PtPdTe4 [No. 14], (001) surface plane, t_film = 6.6 Å
functional: PET-MAD-S 1.6 (machine-learned potential)
surface energy σ: 0.2 J/m^2

WMoS2Se2, ultrathin sheet, +2.25% in-plane biaxial strain
functional: HSE06
ionization energy: 5.9 eV

monoclinic Ga2O3, Sn_Ga (4-fold site), doped with 25% tin
functional: AM05
computed maximum bandgap in the neighbourhood of the Fermi energy: 0.549 eV
computed HOMO-LUMO energy gap ΔEHL: 0.000 eV
measured: undoped Ga2O3 (β, C2/m): band gap = 4.8 eV (298 K)

BP, ultrathin sheet
functional: PET-OMat-S+D3(BJ) (machine-learned potential)
average in-plane Young's modulus of the sheet: 129.5 N/m

CuAgAl2Se4 [I-4], neutral Cu vacancy, 32-atom cell, from the pure elements
functional: MACE-MPA-0+D3(BJ) (machine-learned potential)
ΔEf: -0.1 eV

Sn2Pb2SeS3 [No. 123]
functional: PET-MAD-S 1.6 (machine-learned potential)
V/N: 27 Å^3/atom

PtNiGeSi [No. 31], (100) surface plane, t_film = 7.1 Å
functional: WC
remark: doubtful: it includes the strain energy of another functional's geometry
surface energy σ: 1.8 J/m^2

MgS2 [No. 166], (11-20) surface plane, t_film = 5.9 Å
functional: rVV10
computed E_gap: 1.1 eV

ZnGaPS [No. 160]
functional: PBEsol
V/N: 20 Å^3/atom

Al6P3As2Sb [No. 5], (100) surface plane, t_film = 12.0 Å
functional: HSE03
ionization energy: 5.6 eV

TiAu4 [No. 87], (001) surface plane, t_film = 7.9 Å
functional: PBEsol
surface energy σ: 1.7 J/m^2

Hf2CSn MAX phase, Vac_C⁰, calculated in a cell of 32 atoms
functional: PBE
density of states within about 0.4 eV of the Fermi energy: 0.435 states/eV per atom

SnPbS2 [No. 123], (110) surface plane, t_film = 8.8 Å
functional: LAK
remark: doubtful: it includes the strain energy of another functional's geometry
surface energy σ: 0.2 J/m^2

FeCl2 [No. 166]
functional: LDA (VWN)
density of states within about 0.2 eV of the Fermi energy: 0.833 states/eV per atom
mean Fermi speed: 1.376 10⁵ m/s
spin polarisation near the Fermi level: -100 %
largest atomic spin magnetic moment: 3.491 Bohr magnetons
measured: ordered moment = 4.5 μB (rhombohedral, for Fe, neutron diffraction)

Pb2ZrTiO6 [No. 38], (010) surface plane, t_film = 4.0 Å
functional: BLYP
remark: doubtful: it includes the strain energy of another functional's geometry
surface energy σ: 0.9 J/m^2

Cu2Ag4GaSn [Amm2]
functional: r2SCAN+rVV10
computed E_gap: 0.0 eV

SnSi2O6 [C2/c], (001) surface, 10.2 Å film
functional: rigid-ion Morse (force field)
surface energy σ: 2.2 J/m^2

P, Ge_P in a sheet, 1 of 32 replaced
functional: HSE06@PBE
ionization energy: 6.1 eV

LaYH6O6 [No. 174], Vac_H⁰ (site 2 of 2), calculated in a cell of 28 atoms
functional: r2SCAN
cell spin magnetic moment: 1 Bohr magnetons
largest atomic spin magnetic moment: 0.696 Bohr magnetons

Mg7ZnS6SeTe [No. 8]
functional: PBEsol
V/N: 24 Å^3/atom

In2GaP3 [No. 156]
functional: MACE-MPA-0+D3(BJ) (machine-learned potential)
ΔEf: -0.2 eV atom⁻¹

InAlGa2O6 [No. 1], In_Ga⁰ (site 2 of 2), calculated in a cell of 30 atoms
functional: r2SCAN
avg. 1NN radial relaxation around the defect (+ outward, − inward): 0.210 angstrom
largest host-atom relaxation distance: 0.464 angstrom

polar orthorhombic ZrO2, (100) surface plane, t_film = 5.2 Å
functional: HSE06@PBE
electron affinity (EA): 2.9 eV
measured: ZrO2 (phase not stated): electron affinity = 2.4 eV

GaB3N3As [No. 8], ultrathin sheet, 1 layer thick
functional: PBE+D3(BJ)
mean distance to the closest neighbouring atom: 1.568 angstrom
geometric thickness (center to center of the outermost atoms): 3.703 angstrom
lattice parameter a: 2.845 angstrom
cell length b: 5.088 angstrom